Calculated properties

monoclinic HfO2 (P21/c), interstitial Ir, charge +2, spin 1/2, about Ci symmetry, nucleus: Ir with 4 O at 2.01 to 2.03 Å and 2 Hf at 2.58 Å, part of the defect and with the most spin by DD-PBE0 on HSE06 geometries (remark: transition-metal guests' couplings missed their lab check; much of the isotropic part may be the PAW potential's error; the PAW potential made test molecules' isotropic parts too large; the orbital term is left out, and may be large; the isotropic part lacks core polarization) => A_iso(¹⁹³Ir) 299 MHz
rutile (TiO2), Ir dopant on a Ti site, charge +3, spin 1, about D2h symmetry, nucleus: Ir with 6 O at 1.88 to 1.89 Å, part of the defect and with the most spin by HSE06 (remark: transition-metal guests' couplings missed their lab check; the ground state is unsure; much of the isotropic part may be the PAW potential's error; the PAW potential made test molecules' isotropic parts too large; the orbital term is left out, and may be large; the isotropic part lacks core polarization; in a test radical the isotropic part was over 25% off the all-electron value) => A_iso(¹⁹³Ir) -74.2 MHz
zinc-blende Si0.5Ge0.5, Ir dopant on a Si site, an ordered alloy, charge 0, spin 1/2, about C3v symmetry, nucleus: Ir with 4 Ge at 2.38 to 2.39 Å, part of the defect and with the most spin by DD-PBE0 on HSE06 geometries (remark: transition-metal guests' couplings missed their lab check; much of the isotropic part may be the PAW potential's error; the PAW potential made test molecules' isotropic parts too large; the orbital term is left out, and may be large; the isotropic part lacks core polarization) => A_iso(¹⁹³Ir) -6.66 MHz
zinc-blende SiC, Ir dopant on a Si site, 3C polytype, charge 0, spin 1/2, about Cs symmetry, nucleus: Ir with 4 C at 1.99 to 2.00 Å, part of the defect and with the most spin by DD-PBE0 on HSE06 geometries (remark: transition-metal guests' couplings missed their lab check; probably depends on the cell's size; much of the isotropic part may be the PAW potential's error; the PAW potential made test molecules' isotropic parts too large; the orbital term is left out, and may be large; the isotropic part lacks core polarization) => A_iso(¹⁹³Ir) -15.9 MHz